Computed values

| formula | symmetry | functional | E$_{form}$ [eV atom⁻¹] |
|---|---|---|---|
| CdCs$_4$Ge$_2$O$_7$ | P$\bar{1}$ | DFT-r2SCAN | -1.76 |
| F$_8$NaNp$_2$ | P$\bar{1}$ | r2SCAN+U | -3.86 |
| Tc2O3Cl4 | C2/m | r2SCAN+rVV10 | -1.25 |
| Ba$_2$LaPd$_4$Sn$_3$ | P$\bar{4}$m2 | DFT-r2SCAN | -0.80 |
| LaPd5Ag2 | I4/mmm | DFT-r2SCAN | -0.44 |
| Li2Sc2NiPdPb2 | P-4m2 | DFT-r2SCAN | -0.55 |
| CsAg2(SeO3)2 | P-1 | DFT-r2SCAN | -0.81 |
| CsAg2MnBr8 | P-1 | r2SCAN+U+rVV10 | -0.76 |
| DyCr2Si2 | I4/mmm | DFT-r2SCAN | -0.57 |
| AgO$_4$Pu | Cmmm | DFT-r2SCAN | -1.80 |
| BaLaPd2Sn4 | Amm2 | DFT-r2SCAN | -0.80 |
| CaNaO$_4$V | Cmcm | DFT-r2SCAN | -2.77 |
| CaLa2PdIn3Ge2 | Amm2 | DFT-r2SCAN | -0.81 |
| Ba$_2$NbO$_6$U | C2/m | r2SCAN+U | -3.27 |
| ErCu3O2(SeO3)2Cl | Pmmn | DFT-r2SCAN | -1.39 |
| PaSn2Br8 | C2/m | r2SCAN+rVV10 | -1.16 |